Simulation summary

PET-OMat-S (machine-learned potential) gives HfWN2 (P-6) a formation energy of -1.1 eV per atom.
PBEsol predicts that a (11-20) slab of MgSiAs2 (ca. 10 Å thick, in the ordered crystal's own setting, outermost As sites occupied by Sb) has a calculated smallest direct gap of 0.341 eV.
PBE predicts that the (11-20) face of BiSb (R3m) (8.9-Å-thick slab) has an electron affinity of 4.2 eV.
revPBE predicts that the (0 0 1) face of fcc Pt (3.9-Å-thick slab) has a density of states within about 0.2 eV of the Fermi level of 1.870 states/eV per atom.
PBE+D3(BJ) predicts that a nanosheet of 6R-PbI2 (2 layers thick) has an electron effective mass of 0.26 electron masses.
EAM (force field) predicts that Ta8CoNi3 (P422) has a volume of 16 Å³ per atom.
HSE06 gives the (11-20) face of CdHgSe2 (P3m1) (8.8-Å-thick slab) a calculated band gap of 1.8 eV.
PET-MAD-S 1.6 (machine-learned potential) gives Y2ScIn3Al2N8 (Pm) a bulk modulus of 191 GPa.
HSE03 predicts that a nanosheet of GaGeTe has an ionization energy of 5.2 eV.
PBEsol gives neutral N on the In site (NIn) in ScInN2 (P4/mmm) (supercell of 32 atoms) a calculated widest gap near the Fermi level of 0.416 eV and a calculated gap between filled and empty levels of 0.416 eV.
HSE03 predicts that a sheet of Mo4TeSeS6 (remark: doubtful: it includes the strain energy of another functional's geometry) has an energy of mixing from Mo2SeS3 and Mo2TeS3 as such sheets of 1.637 meV/atom.
r²SCAN gives the (010) surface of In4GaAs2Sb3 (Cm) (4.4 Å film) a surface energy of 0.4 J/m².
PBEsol gives the (1 0 0) face of NaZnSb (P4/nmm) (4.4-Å-thick slab) an electron affinity of 3.0 eV.
LAK gives a neutral Cd vacancy defect (VCd) in Mg5Cd (C2/m) (supercell of 36 atoms) a density of states within about 0.4 eV of the Fermi level of 0.350 states/eV per atom.
r²SCAN predicts that a neutral Sb vacancy defect (VSb) (site 2 of 3) in La2MnSb4 (P-4m2) (relative to the pure elements, supercell of 28 atoms) has a formation energy of 1.3 eV.
GW (G0W0@PBE) predicts that Li2TaNbO6 (R3) has a calculated band gap of 5.0 eV.
RPBE gives a sheet of Hf2SnS3O3 (remark: doubtful: it includes the strain energy of another functional's geometry) an energy of mixing from Hf2SnS6 and Hf2SnO6 as such sheets of -27.11 meV/atom.
PET-OMAD-S+D3(BJ) (machine-learned potential) gives ScNbSi2 (Pmn21) a bulk modulus of 145 GPa.
r²SCAN predicts that TiCrSb2 (P-3m1) (remark: doubtful) has a density of states within about 0.2 eV of the Fermi level of 0.377 states/eV per atom, a mean Fermi velocity of 2.797 10⁵ m/s, a spin polarisation near the Fermi level of -18.66 % and a largest spin moment on one atom of 2.949 μB.
LDA predicts that a (110) slab of BN (with a thickness of about 8 Å) has an electron affinity of 4.6 eV.
LDA predicts that the (11-20) surface of Mg2Sn2As3 (R3m) (6.1 Å film) (remark: doubtful: it includes the strain energy of another functional's geometry) has a surface energy of 0.6 J/m².
PBEsol gives HP3-SiS2 a calculated smallest direct gap of 3.008 eV.
HSE06 predicts that the (1 1 1) face of vacancy-ordered double perovskite Cs2TeCl6 (Fm-3m) (12.5-Å-thick slab) has a calculated smallest direct gap of 3.767 eV.
WC gives the (11-20) surface of CuPt-ordered AlGaAs2 (R3m) (6.1 Å film) an electron affinity of 4.8 eV.